According to DFT (r2SCAN), Lu2SnO [#129] (+3% [110] uniaxial strain) has a lattice constant a of 4.454 Å, a lattice constant c of 8.507 Å, a density of 9.542 g/cm³, a mean distance to the nearest neighbour of 2.469 Å, a shortest distance from O to its first shell of neighbours of 2.231 Å and a longest distance from O to its first shell of neighbours of 2.306 Å.
According to SCC-DFTB+LJ (tight binding), C20H14N4 [#2] (at p = 1.5 GPa) has a computed smallest direct gap of 2.263 eV.
According to PET-MAD-S 1.6 (machine-learned potential), In5Ga3N4As4 [#160] has a bulk modulus of 87 GPa.
According to hybrid DFT (HSE06), AlFeO3 [#167] has a magnetic moment of 1.00 μB per atom. Experiment gives AlFeO3 (orthorhombic, Pna21) a saturation moment per atom of 0.08 μB (powder, approximate, spontaneous magnetization per Fe).